K2LaSbTe4 in P2/m by r²SCAN+rVV10 → conduction-band effective mass along b 0.15 m_0, conduction-band effective mass at 6° from the a axis 0.41 m_0, electron effective mass m_e* at 6° from the (001) normal 0.67 m_0
Cr2O6Pd in Pnnm by r²SCAN+U → Néel transition temperature 102 K, mean-field transition temperature T_MF 170 K, Curie–Weiss θ 138 K, magnon bandwidth 86 meV, maximum magnon velocity 5.4 km/s, velocity of the slowest spin waves 1.7 km/s
FrAmSe4 in P4/nbm by r²SCAN+rVV10 → μ_Am 6.12 Bohr magnetons, μ_Se -0.06 Bohr magnetons
RuTaV in P4/nmm by DFT-r2SCAN → mean Bader effective charge Q_B of Ta 0.65 e, mean Bader effective charge Q_B of V 0.61 e, mean Bader effective charge Q_B of Ru -1.26 e
Rb2SiH2F4 in C2/m by DFT-r2SCAN → hole effective mass at 14° from the normal to the bc plane 5.5 m_0, effective mass of holes at 14° to the c-axis 8.9 m_0, b-axis hole mass m_h,b 18 m_0
CuF6Tl3 in I4/mmm by r²SCAN+U → volume 16.6 Å^3/atom
C10H12MnN2O8S2 in P21/c by r²SCAN+rVV10 → mean Bader effective charge Q_B of N -1.35 e, mean Bader effective charge Q_B of H 0.29 e, mean Bader effective charge Q_B of Mn 1.59 e, mean Bader effective charge Q_B of C 0.18 e, mean Bader effective charge Q_B of O -1.38 e, mean Bader effective charge Q_B of S 3.42 e
Rb2BaInSb2 in Pmc21 by r²SCAN+rVV10 → ω_p 1.62 eV, v_F,rms 3.98 ×10⁵ m/s, resistivity–mean free path product (ρλ) 77.7 ×10⁻¹⁶ Ω m², min. plasma freq. 0.49 eV, maximum Drude plasma frequency 2.37 eV, resistivity–mean free path product along the best axis 38.2 ×10⁻¹⁶ Ω m²